Relaxed structures from a DFT study of an Al vacancy near the interface of Al2O3 on Al0.25Ga0.75N(0001)

They can include metastable forms and reference structures, such as a clean host or a free molecule. Learned potentials proposed many of the starting structures, and made any amorphous part.

A periodic cell (Al70Ga56H4N75O79, charge +2, net moment 1 μB), relaxed in r2SCAN:
284
Lattice="11.4785 0 0 -0.4415 11.47 0 -0.3357 -0.4538 23.5157" pbc="T T T"
N 3.466 0.797 0.08
N 10.939 4.763 0.114
N 7.826 5.467 0.083
N 0.776 10.046 0.069
N 8.727 2.378 0.18
N 5.564 3.129 0.184
N 2.533 3.939 0.179
N 4.708 6.262 0.201
N 6.899 8.589 0.198
N 0.403 1.663 0.283
N 1.722 7.033 0.263
N 10.01 7.815 0.327
N 3.929 9.292 0.257
N 9.096 10.917 0.349
N 6.481 0.177 0.414
Ga 7.345 3.693 0.703
Al 5.085 1.44 0.772
Ga 2.249 2.117 0.76
Ga 10.484 2.982 0.76
Ga 4.329 4.459 0.786
Ga 1.206 5.212 0.797
Ga 9.557 5.969 0.803
Ga 6.532 6.749 0.775
Al 3.472 7.528 0.823
Ga 0.327 8.294 0.827
Ga 2.526 10.524 0.796
Ga 10.946 11.309 0.8
Al 8.261 0.711 0.905
Ga 8.65 9.076 0.894
Al 5.638 9.82 0.864
N 10.584 2.918 2.725
N 7.413 3.705 2.713
N 6.527 6.805 2.735
N 3.375 7.534 2.712
N -0.476 11.339 2.746
N 8.177 0.679 2.787
N 4.33 4.533 2.75
N 1.244 5.254 2.757
N 9.618 5.987 2.763
N 0.377 8.258 2.769
N 8.705 9.092 2.814
N 5.579 9.902 2.752
N 4.859 1.42 2.881
N 2.458 2.049 2.893
Ga 3.753 9.37 3.278
Ga 0.905 10.058 3.307
Al 6.447 0.141 3.407
Ga 0.4 1.623 3.411
Ga 8.755 2.457 3.375
Ga 5.651 3.3 3.37
Ga 2.605 4.05 3.4
Ga 10.951 4.724 3.394
Ga 7.84 5.51 3.366
Ga 4.763 6.33 3.364
Al 1.669 7.017 3.361
Ga 10.053 7.796 3.375
Ga 6.928 8.586 3.404
Ga 9.162 10.877 3.392
N 3.549 1.329 3.505
N 3.467 1.06 4.943
N 3.835 9.422 5.235
N 6.529 0.195 5.264
N 0.334 1.734 5.326
N 8.8 2.487 5.322
N 5.67 3.276 5.296
N 2.563 4.035 5.317
N 10.936 4.717 5.346
N 7.823 5.572 5.314
N 4.804 6.356 5.312
N 1.667 7.053 5.254
N 10.042 7.859 5.321
N 6.99 8.588 5.347
N 0.852 10.156 5.266
N 9.187 10.855 5.334
Al 2.556 10.637 5.831
Ga 8.311 0.693 5.941
Ga 5.25 1.497 5.882
Ga 2.082 2.28 5.93
Ga 7.456 3.769 5.938
Ga 4.34 4.563 5.925
Ga 9.618 6.049 5.929
Al 6.543 6.833 5.918
Ga 3.423 7.607 5.905
Ga 0.355 8.347 5.914
Al 8.741 9.101 5.929
Ga 5.631 9.874 5.912
Ga -0.075 -0.082 5.954
Al 10.511 2.978 5.965
Ga 1.213 5.297 5.972
N 2.587 10.669 7.73
N 5.159 1.474 7.807
N 4.284 4.53 7.842
N 6.546 6.831 7.796
N 3.437 7.659 7.846
N 8.763 9.119 7.817
N 5.59 9.894 7.844
N -0.045 -0.033 7.897
N 8.296 0.724 7.883
N 2.08 2.251 7.881
N 10.513 2.922 7.861
N 7.457 3.72 7.875
N 1.26 5.252 7.927
N 9.631 6.035 7.862
N 0.363 8.348 7.857
Ga 5.643 3.266 8.444
Ga 4.769 6.34 8.422
Ga 6.974 8.64 8.445
Al 3.86 9.414 8.447
Ga 6.508 0.211 8.491
Ga 3.408 0.953 8.504
Al 0.342 1.705 8.538
Al 8.763 2.465 8.477
Al 2.586 4.001 8.483
Ga 10.914 4.742 8.52
Ga 7.854 5.55 8.481
Ga 1.687 7.084 8.508
Ga 10.071 7.819 8.507
Ga 0.825 10.123 8.514
Ga 9.206 10.898 8.507
N 4.773 6.303 10.331
N 3.856 9.441 10.339
N 6.463 0.225 10.442
N 8.788 2.48 10.353
N 5.614 3.287 10.369
N 2.661 3.996 10.383
N 7.821 5.555 10.419
N 10.073 7.78 10.447
N 6.945 8.719 10.371
N 9.226 10.901 10.444
N 3.376 0.911 10.459
N 0.318 1.699 10.478
N 10.886 4.713 10.48
N 1.701 7.051 10.471
N 0.865 10.067 10.473
Ga 7.418 3.733 10.926
Ga 1.245 5.221 10.895
Ga 5.133 1.532 11.03
Al 4.393 4.582 10.986
Ga 6.511 6.883 10.962
Ga 3.5 7.623 10.974
Ga 8.755 9.124 11.008
Al 5.598 9.926 10.982
Ga 8.284 0.698 11.066
Ga 2.093 2.248 11.071
Al 10.471 2.944 11.05
Ga 0.349 8.278 11.145
Al 2.561 10.619 11.102
Ga -0.048 -0.169 11.182
Ga 9.551 6.029 11.179
H 8.293 0.678 12.599
O 4.753 4.776 12.742
O 1.177 5.003 12.72
O 6.606 7.353 12.724
O 5.335 9.913 12.718
O 4.742 2.031 12.841
O 7.347 3.371 12.752
O 3.875 7.488 12.774
O 9.076 8.962 12.824
O 10.418 2.983 12.87
O 2.595 10.793 12.891
O 1.877 2.434 12.984
O 9.012 6.11 13.004
O 0.242 7.882 13.04
O -0.231 10.727 12.978
Al 5.7 3.396 13.626
Al 8.164 7.649 13.561
Al 0.519 3.58 13.676
Al 5.328 8.299 13.695
Al 8.772 2.85 13.751
Al 3.993 6.039 13.8
Al 0.846 6.383 13.787
Al 4.168 10.742 13.826
Al 10.583 9.193 13.948
Al 3.325 2.17 13.981
Al 1.149 11.155 14.185
O 8.701 1.278 14.62
O -0.35 5.351 14.6
O 2.413 6.173 14.661
O 5.561 0.397 14.811
O 4.148 3.549 14.83
Al 9.343 5.699 14.789
O 6.971 8.562 14.759
O 5.107 6.779 14.915
O 4.244 9.309 14.859
O 3.113 0.68 14.98
O 9.607 7.592 14.988
O 0.447 0.797 15.064
O 6.694 2.911 15.085
O 9.041 3.948 15.058
O 0.755 9.646 15.121
O 9.485 10.188 15.12
Al 10.173 0.441 15.263
Al 7.056 1.086 15.436
O 0.864 3.352 15.41
O 7.532 5.848 15.523
Al 8.009 9.544 15.849
Al 6.514 7.231 16.01
Al 7.509 4.135 16.177
Al 4.526 0.744 16.341
Al -0.113 4.736 16.34
Al 2.357 6.343 16.431
O 7.28 11.014 16.419
Al 4.032 9.02 16.546
Al 0.553 1.925 16.552
Al 4.349 3.863 16.571
O 2.518 8.094 16.746
O 10.315 1.271 16.792
O 9.751 5.682 16.832
Al 0.991 9.106 16.773
O 0.744 6.133 16.898
Al 9.647 7.463 16.902
O 6.15 1.337 17.04
O 7.992 8.168 16.988
O 3.812 2.26 17.1
O 5.926 4.422 17.218
O 5.307 7.936 17.229
O 3.268 5.104 17.307
O 10.809 8.763 17.307
O 3.946 10.653 17.298
O -0.204 3.404 17.566
O 8.484 3.694 17.675
Al 7.159 0.288 17.938
O 1.529 1.314 18
Al 9.607 2.373 17.961
O 1.567 9.795 18.375
Al 9.071 5.237 18.564
O 8.478 1.102 18.674
Al 3.204 2.193 18.747
O 9.717 7.099 18.884
Al 5.058 7.564 18.946
Al 5.88 4.527 19.024
Al 10.262 9.191 18.974
Al 1.506 -0.104 19.108
O 5.89 10.704 19.096
O 2.098 3.564 19.227
Al 2.911 5.198 19.248
O 8.672 10.008 19.242
Al 4.077 10.556 19.201
O -0.642 10.908 19.187
Al 0.271 3.344 19.347
O 4.64 5.897 19.339
O 3.738 8.716 19.293
O 1.676 6.542 19.384
O 3.387 0.514 19.495
O 10.558 2.043 19.493
O 4.777 3.159 19.512
O 10.627 4.816 19.539
Al 1.936 8.348 19.526
Al 9.838 0.378 19.577
O 7.506 5.101 19.585
Al -0.191 6.559 19.706
Al 7.089 9.599 19.735
O 6.477 8.003 19.821
O 0.105 8.421 19.966
O 1.565 -0.362 21.041
O 0.543 3.488 21.248
O 3.025 4.993 21.2
O 3.983 10.514 21.218
O 9.289 0.515 21.313
O 6.681 1.934 21.283
Al 5.202 2.815 21.322
O 2.031 8.567 21.355
Al 3.176 0.337 21.53
O 3.421 2.161 21.502
O 8.906 3.736 21.485
O 5.772 4.613 21.451
Al 7.565 5.015 21.509
O 10.805 6.272 21.477
O 7.207 9.667 21.515
O 7.985 6.814 21.62
O 4.807 7.527 21.619
O 10.001 9.177 21.649
Al 0.451 9.486 21.613
Al 10.574 4.44 21.689
Al 8.317 2.01 21.785
Al 2.232 3.511 21.781
Al 4.459 5.775 21.839
Al 6.602 7.978 21.753
Al 3.657 8.895 21.888
Al 9.599 7.434 22.01
Al 8.725 10.38 22.033
H 0.124 1.215 22.775
H 1.345 6.593 22.758
H 6.134 -0.224 22.9

A periodic cell (Al70Ga56H4N75O79, charge +2, net moment 1 μB), relaxed in r2SCAN:
284
Lattice="11.4785 0 0 -0.4415 11.47 0 -0.3357 -0.4538 23.5157" pbc="T T T"
N 3.416 0.949 0.067
N 2.497 4.04 0.119
N 10.911 4.817 0.092
N 7.81 5.487 0.087
N 0.814 10.138 0.119
N 0.31 1.72 0.195
N 8.678 2.406 0.161
N 4.684 6.293 0.227
N 6.909 8.594 0.207
N 5.543 3.131 0.325
N 1.714 7.114 0.274
N 10.034 7.863 0.34
N 3.919 9.367 0.298
N 6.475 0.177 0.403
N 9.093 10.946 0.352
Ga 2.108 2.256 0.725
Ga 10.419 3.043 0.731
Ga 7.313 3.715 0.733
Al 5.077 1.429 0.802
Ga 4.291 4.471 0.796
Ga 1.171 5.295 0.78
Ga 9.54 6.017 0.801
Ga 6.519 6.759 0.791
Al 3.464 7.587 0.845
Ga 2.573 10.694 0.774
Ga 10.937 11.375 0.803
Al 8.249 0.735 0.895
Ga 0.345 8.386 0.858
Ga 8.658 9.106 0.904
Al 5.661 9.826 0.882
N -0.039 -0.016 2.747
N 10.468 3.003 2.689
N 7.345 3.69 2.741
N 1.192 5.347 2.737
N 6.498 6.77 2.749
N 3.388 7.572 2.735
N 8.212 0.685 2.777
N 4.217 4.459 2.76
N 9.584 6.042 2.761
N 0.437 8.391 2.803
N 8.745 9.113 2.823
N 5.695 9.842 2.769
N 4.935 1.159 2.88
N 2.742 10.878 2.897
Ga 0.412 1.817 3.292
Ga 5.558 3.205 3.349
Ga 2.422 3.924 3.285
Al 6.547 0.078 3.41
Ga 8.715 2.472 3.378
Ga 10.913 4.775 3.369
Ga 7.815 5.487 3.373
Ga 4.724 6.26 3.367
Al 1.675 7.065 3.379
Ga 10.085 7.83 3.383
Ga 6.992 8.533 3.42
Ga 3.959 9.298 3.397
Ga 0.813 10.201 3.44
Ga 9.185 10.916 3.396
N 3.755 0.586 3.518
N 3.571 0.737 4.936
N 2.544 3.949 5.247
N 6.577 0.123 5.272
N 0.338 1.716 5.264
N 8.8 2.455 5.324
N 5.651 3.191 5.28
N 10.93 4.698 5.325
N 7.822 5.527 5.319
N 4.806 6.284 5.312
N 1.677 7.02 5.27
N 10.056 7.829 5.328
N 3.887 9.325 5.313
N 9.208 10.827 5.34
N 7.02 8.531 5.363
N 0.849 10.121 5.35
Ga 5.266 1.403 5.869
Ga 2.062 2.226 5.906
Al 10.514 2.957 5.942
Ga 7.435 3.721 5.925
Ga 4.32 4.483 5.883
Ga 1.216 5.246 5.943
Ga 9.614 6.019 5.926
Al 6.544 6.781 5.923
Ga 3.44 7.529 5.938
Ga 0.358 8.306 5.946
Al 8.761 9.071 5.939
Al 2.586 10.54 5.892
Ga -0.069 -0.086 5.964
Ga 8.333 0.661 5.952
Ga 5.675 9.819 5.954
N 5.166 1.42 7.8
N 10.522 2.889 7.845
N 4.28 4.478 7.813
N 6.548 6.79 7.801
N 8.774 9.086 7.827
N 2.598 10.605 7.775
N -0.038 -0.06 7.907
N 8.307 0.69 7.892
N 2.091 2.198 7.86
N 7.454 3.681 7.867
N 1.267 5.207 7.907
N 9.634 6.001 7.861
N 3.445 7.605 7.871
N 0.368 8.305 7.881
N 5.608 9.852 7.876
Ga 5.64 3.219 8.426
Ga 4.776 6.282 8.421
Ga 6.521 0.174 8.501
Ga 3.419 0.903 8.504
Al 0.347 1.674 8.537
Al 8.769 2.434 8.468
Al 2.59 3.957 8.468
Ga 10.921 4.708 8.509
Ga 7.856 5.509 8.476
Ga 1.692 7.036 8.514
Ga 10.076 7.781 8.517
Ga 6.989 8.595 8.459
Al 3.876 9.361 8.471
Ga 0.828 10.085 8.529
Ga 9.215 10.867 8.514
N 8.796 2.454 10.346
N 4.78 6.267 10.33
N 5.616 3.255 10.356
N 2.664 3.963 10.371
N 7.826 5.524 10.417
N 6.955 8.684 10.382
N 3.865 9.405 10.358
N 9.232 10.873 10.448
N 6.471 0.197 10.452
N 3.381 0.881 10.459
N 0.323 1.675 10.476
N 10.892 4.686 10.472
N 1.706 7.017 10.477
N 10.077 7.751 10.455
N 0.867 10.039 10.486
Ga 7.42 3.701 10.912
Ga 1.25 5.188 10.892
Ga 5.138 1.504 11.028
Al 10.476 2.921 11.045
Al 4.397 4.549 10.978
Ga 6.515 6.848 10.97
Ga 3.507 7.587 10.976
Ga 8.762 9.097 11.011
Al 5.608 9.896 10.988
Ga 8.293 0.672 11.068
Ga 2.098 2.219 11.067
Ga 0.355 8.249 11.147
Al 2.566 10.59 11.108
Ga -0.043 -0.193 11.186
Ga 9.555 6.001 11.178
H 8.308 0.664 12.601
O 7.351 3.354 12.742
O 4.764 4.765 12.731
O 1.185 4.99 12.72
O 6.604 7.331 12.732
O 5.343 9.899 12.723
O 4.741 2.024 12.835
O 3.882 7.468 12.776
O 9.076 8.954 12.828
O 10.422 2.974 12.867
O 2.6 10.786 12.895
O 1.875 2.421 12.979
O 9.018 6.107 13.002
O 0.249 7.877 13.042
O -0.232 10.724 12.985
Al 5.704 3.389 13.612
Al 8.162 7.641 13.562
Al 8.777 2.85 13.744
Al 0.523 3.569 13.671
Al 5.327 8.286 13.697
Al 4.001 6.02 13.802
Al 0.854 6.377 13.781
Al 4.176 10.734 13.821
Al 3.325 2.17 13.975
Al 10.581 9.186 13.954
Al 1.148 11.157 14.186
O 8.697 1.282 14.62
O -0.347 5.353 14.595
O 2.417 6.174 14.658
O 5.558 0.4 14.805
O 4.141 3.562 14.811
Al 9.352 5.706 14.785
O 6.968 8.563 14.755
O 5.105 6.771 14.925
O 4.244 9.307 14.859
O 3.107 0.688 14.98
O 9.622 7.602 14.985
O 0.444 0.802 15.066
O 6.69 2.919 15.078
O 9.042 3.954 15.05
O 0.758 9.651 15.124
O 9.48 10.193 15.122
Al 10.17 0.445 15.262
Al 7.052 1.093 15.432
O 0.868 3.358 15.407
O 7.545 5.867 15.501
Al 8.001 9.552 15.844
Al 6.515 7.237 16.01
Al 7.511 4.152 16.155
Al 4.52 0.756 16.33
Al -0.108 4.753 16.335
Al 2.359 6.366 16.423
O 7.269 11.019 16.419
Al 0.543 1.94 16.544
Al 4.033 9.042 16.547
Al 4.344 3.883 16.55
O 10.307 1.29 16.786
O 9.753 5.698 16.827
O 2.522 8.113 16.753
Al 0.995 9.124 16.778
O 0.745 6.154 16.887
Al 9.656 7.482 16.897
O 6.143 1.351 17.033
O 7.994 8.175 16.982
O 3.803 2.279 17.073
O 5.925 4.469 17.169
O 5.314 7.969 17.229
O 3.263 5.118 17.296
O 10.812 8.788 17.307
O 3.944 10.675 17.299
O -0.212 3.424 17.558
O 8.47 3.718 17.669
Al 7.149 0.302 17.934
O 1.524 1.341 17.996
Al 9.595 2.395 17.951
O 1.567 9.826 18.379
Al 9.063 5.265 18.556
O 8.469 1.121 18.663
Al 3.161 2.22 18.703
O 9.718 7.129 18.874
Al 5.056 7.612 18.946
Al 5.877 4.599 18.963
Al 10.262 9.218 18.971
Al 1.498 -0.077 19.111
O 5.883 10.731 19.108
O 2.085 3.6 19.221
Al 2.914 5.236 19.23
Al 4.067 10.594 19.206
O -0.65 10.939 19.184
Al 0.254 3.377 19.341
O 4.641 5.946 19.304
O 3.735 8.758 19.308
O 8.67 10.028 19.253
O 4.769 3.232 19.433
O 1.672 6.58 19.372
O 3.386 0.562 19.489
O 10.545 2.07 19.485
O 10.613 4.847 19.531
Al 1.932 8.383 19.541
Al 9.826 0.405 19.576
O 7.49 5.143 19.572
Al -0.195 6.594 19.703
O 6.47 8.033 19.838
Al 7.085 9.628 19.751
O 0.102 8.456 19.973
O 1.564 -0.309 21.04
Al 5.18 2.876 21.186
O 0.525 3.526 21.228
O 3.024 5.057 21.169
O 3.961 10.57 21.24
O 9.259 0.546 21.305
O 6.639 1.979 21.256
O 2.027 8.612 21.374
Al 3.17 0.419 21.53
O 3.437 2.245 21.463
O 8.882 3.763 21.469
O 5.746 4.645 21.46
Al 7.547 5.043 21.513
O 10.804 6.306 21.468
O 7.213 9.688 21.53
O 7.997 6.84 21.629
O 4.796 7.568 21.646
Al 0.459 9.543 21.639
Al 2.221 3.579 21.737
Al 10.552 4.475 21.673
O 10.024 9.222 21.676
Al 8.275 2.042 21.775
Al 6.605 7.999 21.768
Al 4.441 5.814 21.869
Al 3.651 8.947 21.918
Al 9.613 7.47 22.022
Al 8.728 10.414 22.04
H 0.002 1.254 22.687
H 1.341 6.691 22.768
H 6.135 -0.245 22.889

A periodic cell (Al70Ga56H4N75O79, charge +2, net moment 1 μB), relaxed in r2SCAN:
284
Lattice="11.4785 0 0 -0.4415 11.47 0 -0.3357 -0.4538 23.5157" pbc="T T T"
N 3.539 0.882 0.024
N 8.756 2.392 0.146
N 10.976 4.782 0.116
N 7.87 5.492 0.059
N 0.807 10.078 0.067
N 6.579 0.135 0.245
N 2.546 3.923 0.2
N 4.731 6.271 0.199
N 6.945 8.577 0.173
N 3.966 9.308 0.216
N 0.425 1.674 0.288
N 1.751 7.047 0.288
N 10.066 7.835 0.323
N 9.138 10.911 0.317
Ga 2.598 10.599 0.372
Al 5.261 1.459 0.726
Ga 7.373 3.716 0.674
Ga 2.267 2.099 0.838
Ga 10.497 3.002 0.751
Ga 4.354 4.439 0.761
Ga 1.238 5.209 0.829
Ga 9.592 5.985 0.796
Ga 6.563 6.748 0.761
Al 3.504 7.543 0.809
Ga 0.372 8.321 0.83
Al 5.7 9.84 0.804
Ga 10.955 11.339 0.796
Al 8.298 0.716 0.861
Ga 8.687 9.084 0.876
N 5.391 1.458 2.553
N 8.276 0.673 2.745
N 10.536 2.97 2.712
N 7.436 3.764 2.671
N 4.321 4.476 2.723
N 6.534 6.801 2.726
N 3.407 7.557 2.712
N 5.687 9.894 2.705
N 10.938 11.376 2.746
N 1.272 5.265 2.786
N 9.643 6.014 2.758
N 0.431 8.318 2.783
N 8.751 9.087 2.801
N 2.226 2.001 2.975
Al 6.495 0.231 3.294
Ga 8.722 2.483 3.338
Ga 5.663 3.16 3.27
Ga 4.791 6.231 3.349
Ga 0.296 1.685 3.424
Ga 2.605 3.957 3.422
Ga 10.96 4.741 3.4
Ga 7.853 5.505 3.354
Al 1.696 7.025 3.389
Ga 10.056 7.782 3.387
Ga 7.002 8.562 3.393
Ga 4.126 9.15 3.429
Ga 9.12 10.892 3.399
Ga 0.538 10.064 3.511
N 2.863 0.868 3.641
N 3.188 0.972 5.051
N 6.482 0.196 5.203
N 5.616 3.254 5.243
N 8.747 2.494 5.301
N 2.52 4.021 5.342
N 7.793 5.566 5.306
N 4.775 6.344 5.298
N 1.644 7.057 5.274
N 10.017 7.852 5.329
N 6.967 8.584 5.339
N 3.805 9.425 5.258
N 9.141 10.85 5.345
N 0.237 1.738 5.351
N 10.906 4.721 5.353
N 0.769 10.131 5.363
Ga 5.145 1.476 5.787
Ga 8.248 0.707 5.922
Ga 7.386 3.753 5.91
Ga 4.31 4.53 5.908
Ga 9.578 6.036 5.937
Al 6.515 6.824 5.912
Ga 3.398 7.579 5.938
Al 8.713 9.099 5.943
Ga 5.636 9.909 5.921
Al 2.495 10.654 5.875
Ga 11.324 -0.049 6.017
Ga 1.993 2.276 5.978
Al 10.443 2.987 5.974
Ga 1.188 5.284 5.981
Ga 0.316 8.307 5.977
N 5.098 1.461 7.757
N 4.247 4.522 7.834
N 6.511 6.827 7.791
N 8.729 9.114 7.828
N 5.556 9.89 7.843
N 2.541 10.641 7.764
N -0.092 -0.034 7.942
N 8.25 0.723 7.873
N 2.02 2.252 7.923
N 10.464 2.925 7.872
N 7.41 3.714 7.86
N 1.224 5.25 7.939
N 9.592 6.031 7.869
N 3.408 7.648 7.862
N 0.324 8.332 7.899
Ga 5.598 3.245 8.422
Ga 4.743 6.321 8.427
Ga 6.938 8.633 8.45
Ga 6.456 0.221 8.473
Ga 3.365 0.947 8.501
Al 8.715 2.464 8.475
Al 2.551 3.997 8.493
Ga 10.877 4.739 8.529
Ga 7.813 5.537 8.476
Ga 1.657 7.071 8.533
Ga 10.027 7.809 8.53
Al 3.828 9.406 8.461
Ga 0.784 10.116 8.543
Ga 9.152 10.899 8.524
Al 0.292 1.711 8.568
N 4.747 6.297 10.335
N 3.827 9.434 10.35
N 6.423 0.225 10.427
N 8.753 2.476 10.354
N 5.581 3.279 10.356
N 2.634 3.995 10.392
N 7.79 5.55 10.418
N 6.913 8.715 10.373
N 3.344 0.907 10.46
N 0.281 1.698 10.502
N 10.855 4.712 10.489
N 1.675 7.047 10.49
N 10.039 7.776 10.464
N 0.831 10.064 10.495
N 9.185 10.901 10.46
Ga 7.382 3.727 10.922
Ga 1.216 5.215 10.904
Ga 5.099 1.529 11.028
Al 4.367 4.575 10.989
Ga 6.483 6.879 10.967
Ga 3.477 7.618 10.984
Ga 8.721 9.123 11.019
Al 5.569 9.928 10.981
Ga 8.238 0.698 11.069
Ga 2.064 2.245 11.075
Al 10.435 2.944 11.06
Al 2.533 10.618 11.109
Ga -0.084 -0.169 11.196
Ga 9.519 6.022 11.186
Ga 0.319 8.274 11.157
H 8.214 0.675 12.602
O 4.738 4.774 12.744
O 1.161 5.001 12.728
O 6.593 7.357 12.727
O 5.321 9.922 12.718
O 4.729 2.03 12.844
O 7.33 3.38 12.751
O 3.866 7.489 12.779
O 9.058 8.965 12.832
O 10.398 2.988 12.878
O 2.581 10.8 12.896
O 1.867 2.433 12.989
O 8.996 6.11 13.012
O 0.227 7.883 13.049
O -0.252 10.727 12.988
Al 5.69 3.395 13.631
Al 8.151 7.648 13.566
Al 0.508 3.573 13.677
Al 5.317 8.307 13.694
Al 8.752 2.86 13.76
Al 3.987 6.041 13.805
Al 0.839 6.385 13.792
Al 4.158 10.757 13.83
Al 3.316 2.176 13.989
Al 10.57 9.193 13.953
Al 1.143 11.158 14.182
O 8.701 1.281 14.617
O -0.357 5.363 14.612
O 2.406 6.178 14.665
O 5.561 0.403 14.816
O 4.152 3.549 14.839
Al 9.338 5.704 14.796
O 6.964 8.567 14.763
O 5.1 6.785 14.92
O 4.234 9.317 14.854
O 3.117 0.685 14.987
O 9.602 7.6 14.989
O 0.45 0.806 15.056
O 6.699 2.915 15.085
O 9.038 3.955 15.066
O 0.766 9.65 15.119
O 9.486 10.192 15.126
Al 10.176 0.448 15.257
Al 7.059 1.087 15.438
O 0.867 3.358 15.407
O 7.53 5.853 15.528
Al 8.009 9.549 15.849
Al 6.513 7.234 16.01
Al 7.51 4.138 16.189
Al 4.529 0.755 16.348
Al -0.108 4.741 16.341
Al 2.362 6.344 16.436
O 7.282 11.019 16.417
Al 4.038 9.025 16.537
Al 0.563 1.929 16.55
Al 4.364 3.869 16.582
O 10.324 1.273 16.788
O 9.754 5.694 16.835
O 2.528 8.095 16.758
Al 1.007 9.116 16.768
O 0.752 6.13 16.917
Al 9.653 7.475 16.899
O 6.158 1.343 17.044
O 7.996 8.177 16.992
O 3.826 2.27 17.119
O 5.941 4.425 17.235
O 5.311 7.948 17.228
O 3.287 5.116 17.305
O 10.827 8.77 17.294
O 3.962 10.653 17.298
O -0.2 3.407 17.559
O 8.499 3.696 17.675
Al 7.175 0.299 17.938
O 1.531 1.32 17.99
Al 9.623 2.379 17.957
O 1.597 9.805 18.367
Al 9.092 5.24 18.558
O 8.5 1.104 18.667
Al 3.271 2.235 18.791
O 9.747 7.124 18.883
Al 5.08 7.561 18.94
Al 10.279 9.184 18.96
Al 1.526 -0.088 19.085
Al 5.904 4.53 19.054
O 5.915 10.697 19.086
O 2.113 3.582 19.21
O 8.699 10.011 19.218
Al 4.104 10.569 19.188
O -0.615 10.9 19.193
Al 0.294 3.347 19.338
Al 2.934 5.203 19.251
O 4.653 5.906 19.339
O 3.767 8.72 19.333
O 1.709 6.555 19.383
O 3.414 0.527 19.48
O 10.578 2.047 19.487
O 4.794 3.179 19.534
O 10.656 4.83 19.524
Al 1.959 8.357 19.51
Al 9.864 0.38 19.561
O 7.542 5.119 19.574
Al -0.158 6.56 19.688
Al 7.12 9.586 19.703
O 6.509 7.99 19.802
O 0.138 8.429 19.948
O 1.598 -0.349 21.028
O 6.737 1.976 21.21
O 0.566 3.493 21.241
O 3.041 5.003 21.214
O 4.008 10.535 21.192
O 9.32 0.516 21.295
Al 5.253 2.841 21.414
O 5.82 4.662 21.415
O 2.052 8.591 21.355
Al 3.213 0.39 21.467
O 3.419 2.191 21.451
O 8.954 3.757 21.474
Al 7.613 5.031 21.493
O 10.863 6.285 21.469
O 7.25 9.654 21.483
O 8.05 6.826 21.598
O 4.855 7.524 21.609
O 10.044 9.185 21.632
Al 0.453 9.501 21.553
Al 10.614 4.454 21.693
Al 6.657 7.966 21.732
Al 8.357 2.026 21.754
Al 2.246 3.515 21.799
Al 4.488 5.777 21.834
Al 3.716 8.886 21.791
Al 9.655 7.44 22.003
Al 8.756 10.383 22.007
H 6.288 -0.35 22.737
H 0.151 1.231 22.781
H 1.361 6.592 22.782
N 5.271 2.731 23.512
